At the DFT (PBEsol) level, a (100) slab of BaYb2NiO5 (barium ytterbium nickel oxide) (Immm, orthorhombic) (5.5 Å thick) shows a mean distance to the nearest neighbour of 2.131 Å, a distance between the film's outermost nuclei of 4.277 Å and a shortest distance between two atoms of 1.861 Å. According to r2SCAN meta-GGA, a (11-20) slab of LaPdP (lanthanum palladium phosphide) (P63/mmc, hexagonal) (4.2 Å thick) has a mean distance to the nearest neighbour of 2.579 Å, a distance between the film's outermost nuclei of 2.102 Å and a shortest distance between two atoms of 2.406 Å.